r²SCAN run on BaVMnP2 (barium vanadium manganese phosphide) (I-4m2), -2.25% biaxial strain in the (001) plane (remark: doubtful) finished: net magnetization = 0.31 μ_B/atom
PBEsol run on intermetallic MnAg2Ga (P4/mmm) finished: net magnetization = 0.00 μ_B/atom